Simulation summary

O at the asymmetric 35.4° grain boundary (1 -4 1)/(-11 -4 5) (Σ27) in bcc Mo (lowest arrangement found, 6.33 solute atoms per nm²) was studied in r2SCAN + Landauer transport (remark: this method missed its lab check on pure metals' clean boundaries; the solute changed the boundary's structure), where its ΔRA relative to the clean boundary equals 0.283 fΩ m², its AR equals 1.23 fΩ m², its average reflection probability R for electrons incident from the (1 -4 1) grain equals 60.3 %, its average reflection probability R for electrons incident from the (-11 -4 5) grain equals 59.7 % and its areal Landauer conductance equals 0.4883 ×10¹⁵ S/m².